crystal	symmetry	system	functional	remark	result
non-crystalline InGaZnO4 formed by cooling at 3 kelvin per picosecond	-	In atom (with a share of the trapped electrons; neighbours O at 2.13, 2.15 and 2.16 Å; nearest metal Ga at 2.60 Å; 2.11 Å from the defect) at an O vacancy holding one H (charge -1; as H on metal; the missing O was bonded to 1 Ga and 3 Zn; nearest metals Zn at 2.0 Å, Ga at 2.0 Å, In at 2.1 Å, Zn at 2.8 Å and Ga at 2.9 Å)	r²SCAN	a learned potential made the glass; metals trap two of the electrons, and in HSE06 such forms are almost never as stable as charge +1	change in s-orbital occupation in the atomic sphere relative to the same atom in the defect-free structure 0.16
monoclinic ZrO2	P21/c	Cu on Zr's site, charge 0, spin 1/2, about C1 symmetry, nucleus: O with 3 Zr at 2.07 to 2.18 Å, 2.67 Å from the atom with the most spin	HSE06	-	smallest-magnitude principal value of the ¹⁷O hyperfine tensor -0.46 MHz; oxygen-17 hyperfine interaction tensor eigenvalue with the middle absolute value -0.82 MHz; ¹⁷O HFC principal value A_ii (greatest in magnitude) -15.9 MHz; core spin-polarisation contribution to A_iso(¹⁷O) 4.11 MHz